{"compound": "clean W(110) surface", "system": "reaction MoCl5 → MoCl5* (between the inhibitors) at a full inhibitor layer of FC6H4NH2 (bound by FC6H4NH2 → C6H5NF* + ½ H2; 2.7 per nm²), surface cell area 1.48 nm²", "method": "r2SCAN+rVV10", "remark": "not checked against measurements; the adsorbed precursor is ionized, so this holds only at about one per cell; the inhibitors move aside, over an unknown barrier; the top may be a constrained point on the way into the layer", "activation barrier (from the adsorbed state) [eV]": 1.48}
{"compound": "amorphous HfO2 with 6.7 OH per nm²", "system": "reaction Hf(NMe2)4 → HfC8H24N4(H)* (in which the surface's O-H bond parts, with what it took from the surface in brackets; Hf(NMe2)4 = tetrakis(dimethylamido)hafnium) at a full inhibitor layer of octylphosphonic acid (bound by OctPO3H2 + OH* → PC8H17O3* + H* + H2O; 5.0 per nm²), less one molecule per cell,, 1.19 nm² cell, gas at 10 Pa", "method": "transition-state theory on r2SCAN+rVV10", "remark": "not checked against measurements; from a constrained structure, not a true saddle; one patch of a glass that a learned potential made; the reference layer relaxed to a lower form; with estimated vibrations", "Arrhenius activation energy of the reaction from the adsorbed state (250 °C) [eV]": 3.57, "log10 of the prefactor of the reaction from the adsorbed state in s⁻¹ (250 °C)": 9.9, "log10 of the rate constant of the reaction from the adsorbed state in s⁻¹ (250 °C)": -24.5, "log10 of the reaction probability per collision (250 °C)": -37.7}
{"compound": "NH2/NH-terminated amorphous Si3N4 (4.3 NH2/nm², 4.3 NH/nm²)", "system": "reaction N-H* + Mn(iPr-amd)2 → N-Mn(iPr-amd)* + HiPr-amd (Mn(iPr-amd)2 = bis(N,N'-diisopropylacetamidinato)manganese), at a gas pressure of 10 Pa, in a 2.33 nm² simulation cell", "method": "transition-state theory on rev-vdW-DF2//r2SCAN+rVV10", "remark": "this method missed its lab check on sticking probabilities; a higher saddle may lie on the way; its edge-sharing tetrahedra may be unusually reactive; one patch of a glass that a learned potential made; the adsorbed molecule has a nearly broken bond; the slab has a lower form", "Arrhenius activation energy of the reaction from the adsorbed state (250 °C) [eV]": 0.02, "log10 of the rate constant of the reaction from the adsorbed state in s⁻¹ (250 °C)": 12.7}
{"compound": "amorphous SiO2 with 4.1 OH per nm²", "system": "reaction RuCpEt(CO)2 → Ru(C5H5)Et(CO)* + CO (RuCpEt(CO)2 = dicarbonyl(cyclopentadienyl)(ethyl)ruthenium) at a full inhibitor layer of bis(dimethylamino)dimethylsilane (bound by SiMe2(NMe2)2 + H* → SiC4H12N* + C2H7N; 2.1 per nm²), less one molecule per cell,, 1.45 nm² cell, gas at 10 Pa", "method": "transition-state theory on rev-vdW-DF2//r2SCAN+rVV10", "remark": "not checked against measurements; a product has no bond to the surface, and might desorb; from a constrained structure, not a true saddle; one patch of a glass that a learned potential made; the reference layer relaxed to a lower form; the slab has a lower form; with estimated vibrations", "log10 of the net rate per site in s⁻¹, ignoring competing reactions (150 °C)": -25.3, "log10 of the net rate per site in s⁻¹, ignoring competing reactions (250 °C)": -20.6, "log10 of the net rate per site in s⁻¹, ignoring competing reactions (350 °C)": -17.5}
{"compound": "clean Cu(111) surface", "system": "reaction [C2H3O2]* + Hf(OiPr)4 → OiPr* + [C2H3O2]Hf(OiPr)3* (Hf(OiPr)4 = tetraisopropoxohafnium) at a full inhibitor layer of acetic acid (bound by AcOH → C2H3O2* + ½ H2; 6.7 per nm²), less one molecule per cell,, surface cell area 1.48 nm²", "method": "optB88-vdW//r2SCAN+rVV10", "remark": "not checked against measurements", "reaction energy (from the separated reactants to the adsorbed products) [eV]": -1.05}
{"compound": "clean TiN (100) facet", "system": "reaction Ru(tmm)(CO)3 → Ru(tmm)(CO)2* + CO* (Ru(tmm)(CO)3 = tricarbonyl(trimethylenemethane)ruthenium) at a full inhibitor layer of 2,2,6,6-tetramethyl-3,5-heptanedione (enol) (bound by Hthd → C11H19O2* + ½ H2; 1.7 per nm²), at a gas pressure of 10 Pa, in a 1.78 nm² simulation cell", "method": "transition-state theory on rev-vdW-DF2//r2SCAN+rVV10", "remark": "not checked against measurements; from a constrained structure, not a true saddle; with estimated vibrations", "Arrhenius activation energy of the reaction from the adsorbed state (250 °C) [eV]": 1.16, "log10 of the rate constant of the reaction from the adsorbed state in s⁻¹ (250 °C)": 0.2, "log10 of the reverse rate constant in s⁻¹ (250 °C)": 7.1, "log10 of the forward rate per site in s⁻¹, ignoring the reverse reaction (250 °C)": -10.7}
{"compound": "amorphous Al2O3 surface with 7.2 F atoms per nm²", "system": "reaction [C6H6N]H* + Ru(EtCp)2 → [C6H6N]Ru(EtCp)* + EtCpH (Ru(EtCp)2 = bis(ethylcyclopentadienyl)ruthenium) at a full inhibitor layer of aniline (bound by aniline → aniline*; 0.9 per nm²), at a gas pressure of 10 Pa, in a 1.11 nm² simulation cell", "method": "transition-state theory on HSE06-D3(BJ)//r2SCAN+rVV10", "remark": "not checked against measurements; an unconfirmed saddle; one patch of a glass that a learned potential made; the slab has a lower form; with estimated vibrations", "Arrhenius activation energy of the reaction from the adsorbed state (250 °C) [eV]": 2.26, "log10 of the rate constant of the reaction from the adsorbed state in s⁻¹ (250 °C)": -8.3, "log10 of the reverse rate constant in s⁻¹ (250 °C)": 8.4, "log10 of the reaction probability per collision (250 °C)": -18.1}
{"compound": "bare Ru(0001)", "system": "reaction RuO4 → RuO3* + O* at a full inhibitor layer of butyltrihydroxysilane (bound by Si(nBu)(OH)3 → SiC4H11O3* + ½ H2; 5.1 per nm²), less one molecule per cell,, 1.57 nm² cell, gas at 10 Pa", "method": "transition-state theory on r2SCAN+rVV10", "remark": "not checked against measurements; from a constrained structure, not a true saddle; the adsorbed precursor is ionized, so this holds only at about one per cell; the reference layer relaxed to a lower form; the top may be a constrained point on the way into the layer; with estimated vibrations", "log10 of the net rate per site in s⁻¹, ignoring competing reactions (150 °C)": 3.3, "log10 of the net rate per site in s⁻¹, ignoring competing reactions (250 °C)": 4.1, "log10 of the net rate per site in s⁻¹, ignoring competing reactions (350 °C)": 4.0}